monoclinic ZrO2 (P21/c), Cl on O's site next to Y on Zr's site, charge +1, spin 1/2, on the O site with 3 Zr at a mean 2.09 Å, about C1 symmetry, nucleus: O with 3 Zr at 2.21 to 2.30 Å and 1 Cl at 2.37 Å, with the most spin by r²SCAN on HSE06 geometries (remark: this charge is never the stable one; in a test radical the isotropic part was over 25% off the all-electron value) => ¹⁷O isotropic hyperfine coupling constant -90.6 MHz, electron–nuclear dipolar coupling constant T for ¹⁷O (A∥ = A<sub>iso</sub> + 2T) -110 MHz
α-quartz GeO<sub>2</sub>, hydrogen interstitial defect next to a substitutional fluorine impurity at the oxygen site, charge +1, spin 1/2, about C1 symmetry, nucleus: O with 2 Ge at 1.77 to 1.78 Å, 2.42 Å from the atom with the most spin by hybrid DFT (HSE06) (remark: this charge is never the stable one) => ¹⁷O isotropic hyperfine coupling constant -165 MHz, electron–nuclear dipolar coupling constant T for ¹⁷O (A∥ = A<sub>iso</sub> + 2T) -13.9 MHz, site spin magnetisation (Voronoi-cell integration) 0.114 electrons, s-orbital spin population in the atom's PAW sphere 0.018 electrons, p-orbital spin population in the atom's PAW sphere 0.067 electrons
bixbyite Y<sub>2</sub>O<sub>3</sub>, hydrogen interstitial defect next to a substitutional nitrogen impurity at the oxygen site, charge +1, spin 1/2, about C1 symmetry, nucleus: O with 4 Y at 2.30 to 2.34 Å, 2.72 Å from the atom with the most spin by PBEsol on HSE06 geometries (remark: this charge is never the stable one) => ¹⁷O isotropic hyperfine coupling constant -13.8 MHz, electron–nuclear dipolar coupling constant T for ¹⁷O (A∥ = A<sub>iso</sub> + 2T) -24.2 MHz, ¹⁷O nuclear quadrupole coupling e²Qq/h -2.63 MHz, site spin magnetisation (Voronoi-cell integration) 0.160 electrons
monoclinic HfO2 (P21/c), Mg on Hf's site next to S on O's site, charge +1, spin 1/2, on the O site with 3 Hf at a mean 2.08 Å, about C1 symmetry, nucleus: O with 3 Hf at 2.10 to 2.18 Å and 1 Mg at 2.13 Å, 2.92 Å from the atom with the most spin by PBEsol on HSE06 geometries (remark: this charge is never the stable one) => ¹⁷O isotropic hyperfine coupling constant -6.89 MHz, electron–nuclear dipolar coupling constant T for ¹⁷O (A∥ = A<sub>iso</sub> + 2T) -3.84 MHz, site spin magnetisation (Voronoi-cell integration) 0.025 electrons
HfSiO4 (I41/amd), F on O's site next to P on Si's site, charge -1, spin 1/2, about C1 symmetry, nucleus: O with 1 Si at 1.66 Å and 2 Hf at 2.11 to 2.12 Å, 2.71 Å from the atom with the most spin by PBEsol on HSE06 geometries (remark: this charge is never the stable one) => ¹⁷O isotropic hyperfine coupling constant -14.8 MHz, electron–nuclear dipolar coupling constant T for ¹⁷O (A∥ = A<sub>iso</sub> + 2T) -1.76 MHz, ¹⁷O nuclear quadrupole coupling e²Qq/h -2.20 MHz, site spin magnetisation (Voronoi-cell integration) 0.013 electrons
MgO (Fm-3m), B on Mg's site next to Ga on Mg's site, charge +1, spin 1/2, about Cs symmetry, nucleus: O with 1 B at 1.53 Å and 5 Mg at 2.09 to 2.40 Å, 1.53 Å from the atom with the most spin, mean of 2 alike by PBEsol on HSE06 geometries (remark: this charge is never the stable one) => ¹⁷O isotropic hyperfine coupling constant -70.6 MHz, electron–nuclear dipolar coupling constant T for ¹⁷O (A∥ = A<sub>iso</sub> + 2T) -4.77 MHz, ¹⁷O nuclear quadrupole coupling e²Qq/h -4.22 MHz, site spin magnetisation (Voronoi-cell integration) 0.039 electrons
α-Al<sub>2</sub>O<sub>3</sub>, substitutional rhenium impurity at the aluminum site, charge -1, spin 1/2, about C1 symmetry, nucleus: O with 3 Al at 1.81 to 2.01 Å and 1 Re at 2.08 Å, 2.08 Å from the atom with the most spin by DD-PBE0 on HSE06 geometries => ¹⁷O isotropic hyperfine coupling constant -6.72 MHz, electron–nuclear dipolar coupling constant T for ¹⁷O (A∥ = A<sub>iso</sub> + 2T) -6.22 MHz, ¹⁷O nuclear quadrupole coupling e²Qq/h 2.17 MHz, site spin magnetisation (Voronoi-cell integration) 0.047 electrons
HfZrO<sub>4</sub> (Pc, #7), vacancy on the oxygen sublattice next to a substitutional magnesium impurity at the hafnium site, polar orthorhombic phase, Hf and Zr in alternate (001) planes, charge -1, spin 1/2, on the O site with 2 Hf and 1 Zr at a mean 2.11 Å, about C1 symmetry, nucleus: O with 1 Hf at 2.07 Å and 2 Zr at 2.07 to 2.17 Å, 4.21 Å from the atom with the most spin by r²SCAN on HSE06 geometries (remark: in a test radical the isotropic part was over 25% off the all-electron value) => ¹⁷O isotropic hyperfine coupling constant -14.7 MHz, electron–nuclear dipolar coupling constant T for ¹⁷O (A∥ = A<sub>iso</sub> + 2T) -2.12 MHz
hexagonal La2O3 (P-3m1), Al on La's site next to N on O's site, charge 0, spin 1/2, on the O site with 6 La at a mean 2.73 Å, about Cs symmetry, nucleus: O with 1 Al at 1.80 Å and 3 La at 2.55 to 2.66 Å, 3.2 Å from the atom with the most spin, mean of 2 alike by r²SCAN on HSE06 geometries (remark: this charge is never the stable one; in a test radical the isotropic part was over 25% off the all-electron value) => ¹⁷O isotropic hyperfine coupling constant -5.55 MHz, electron–nuclear dipolar coupling constant T for ¹⁷O (A∥ = A<sub>iso</sub> + 2T) -3.52 MHz
c-In<sub>2</sub>O<sub>3</sub>, fluorine interstitial defect next to a substitutional zirconium impurity at the indium site, charge +1, spin 1/2, on the In site with 6 O at a mean 2.19 Å, about C1 symmetry, nucleus: O with 4 In at 2.13 to 2.23 Å, 2.62 Å from the atom with the most spin by DD-PBE0 on HSE06 geometries (remark: a lower, rearranged state exists) => ¹⁷O isotropic hyperfine coupling constant -11.8 MHz, electron–nuclear dipolar coupling constant T for ¹⁷O (A∥ = A<sub>iso</sub> + 2T) -13.2 MHz, ¹⁷O nuclear quadrupole coupling e²Qq/h -1.08 MHz, site spin magnetisation (Voronoi-cell integration) 0.073 electrons
rutile (TiO<sub>2</sub>), hydrogen interstitial defect next to a substitutional gallium impurity at the titanium site, charge -1, spin 1/2, about C1 symmetry, nucleus: O with 3 Ti at 1.88 to 2.04 Å, 2.04 Å from the atom with the most spin by r²SCAN on HSE06 geometries (remark: in a test radical the isotropic part was over 25% off the all-electron value) => ¹⁷O isotropic hyperfine coupling constant 3.44 MHz, electron–nuclear dipolar coupling constant T for ¹⁷O (A∥ = A<sub>iso</sub> + 2T) -1.74 MHz
monoclinic Ga<sub>2</sub>O<sub>3</sub>, vacancy on the gallium sublattice next to a substitutional titanium impurity at the gallium site, charge +1, spin 1/2, on the Ga site with 4 O at a mean 1.84 Å and the Ga site with 4 O at a mean 1.84 Å, about C2 symmetry, nucleus: O with 2 Ga at 1.87 to 2.03 Å and 1 Ti at 2.05 Å, 3.15 Å from the atom with the most spin, mean of 2 alike by r²SCAN on HSE06 geometries (remark: the ground state is unsure; may be spin-contaminated; in a test radical the isotropic part was over 25% off the all-electron value) => ¹⁷O isotropic hyperfine coupling constant 76.2 MHz, electron–nuclear dipolar coupling constant T for ¹⁷O (A∥ = A<sub>iso</sub> + 2T) 76.7 MHz
monoclinic InGaZnO<sub>4</sub> (P2/m, #10), vacancy on the indium sublattice next to a substitutional nitrogen impurity at the oxygen site, Ga and Zn ordered in rows, charge +1, spin 1/2, on the In site with 6 O at a mean 2.19 Å and the O site with 1 Ga and 3 In at a mean 2.15 Å, about C1 symmetry, nucleus: O with 1 N at 1.38 Å, 1 Ga at 2.11 Å and 2 In at 2.42 to 2.44 Å, 1.38 Å from the atom with the most spin by hybrid DFT (HSE06) => ¹⁷O isotropic hyperfine coupling constant -11.8 MHz, electron–nuclear dipolar coupling constant T for ¹⁷O (A∥ = A<sub>iso</sub> + 2T) -19.5 MHz, ¹⁷O nuclear quadrupole coupling e²Qq/h -10.8 MHz, quadrupole asymmetry parameter 0.26, site spin magnetisation (Voronoi-cell integration) 0.103 electrons, s-orbital spin population in the atom's PAW sphere 0.002 electrons
wurtzite GaN (P6<sub>3</sub>mc, #186), substitutional oxygen impurity at the nitrogen site next to a substitutional lithium impurity at the gallium site, charge 0, spin 1/2, about Cs symmetry, nucleus: O with 3 Ga at 1.95 to 1.97 Å and 1 Li at 2.01 Å, part of the defect, 3.49 Å from the atom with the most spin by DD-PBE0 on HSE06 geometries => ¹⁷O isotropic hyperfine coupling constant 0.18 MHz, electron–nuclear dipolar coupling constant T for ¹⁷O (A∥ = A<sub>iso</sub> + 2T) -0.69 MHz, ¹⁷O nuclear quadrupole coupling e²Qq/h 4.21 MHz, site spin magnetisation (Voronoi-cell integration) 0.003 electrons
ZrSiO4 (I41/amd), P on Si's site next to a vacancy of Zr, charge 0, spin 1/2, about C1 symmetry, nucleus: O with 1 Si at 1.61 Å and 2 Zr at 2.15 to 2.28 Å, 2.75 Å from the atom with the most spin by DD-PBE0 on HSE06 geometries (remark: this charge is never the stable one) => ¹⁷O isotropic hyperfine coupling constant -1.34 MHz, electron–nuclear dipolar coupling constant T for ¹⁷O (A∥ = A<sub>iso</sub> + 2T) -4.00 MHz, ¹⁷O nuclear quadrupole coupling e²Qq/h -2.78 MHz, site spin magnetisation (Voronoi-cell integration) 0.020 electrons
quartz (SiO<sub>2</sub>) (P3<sub>2</sub>21, #154), fluorine interstitial defect next to a substitutional zirconium impurity at the silicon site, charge 0, spin 1/2, about C1 symmetry, nucleus: O with 2 Si at 1.61 Å, 2.42 Å from the atom with the most spin by r²SCAN on HSE06 geometries (remark: in a test radical the isotropic part was over 25% off the all-electron value) => ¹⁷O isotropic hyperfine coupling constant -9.27 MHz, electron–nuclear dipolar coupling constant T for ¹⁷O (A∥ = A<sub>iso</sub> + 2T) -10.8 MHz